r2SCAN run on triclinic Ag8F28Sc4Zn3Zr (P1), (010) surface plane (remark: may be polar) finished: surface energy = 0.48 J/m²
r2SCAN run on tetragonal Ba4OSb2 (I4mm), (001) surface plane finished: surface energy = 0.36 J/m²